AuZr4N2 in Cmcm, No. 63 was studied in r2SCAN, where its real permittivity ε′ at 633 nm equals -0.30 and its imaginary dielectric function ε2(633 nm) equals 18.